First-principles data

ωB97X-D3(BJ) predicts that gaseous Pd(PF3)2⁺ (doublet, cation of: bis(trifluorophosphine)palladium) has a distance between the central Pd atom and a coordinating P atom of 2.341 Å and a P-Pd-P bond angle of 180 °.
PBE0-D3(BJ) predicts that gaseous Pd(PMe3)2 has an interatomic distance between the central palladium atom and the phosphorus atom of the ligand of 2.260 Å, an IAO atomic charge at the Pd center of -0.39 e and a QTAIM atomic charge q(Pd) at the central atom of -0.37 e.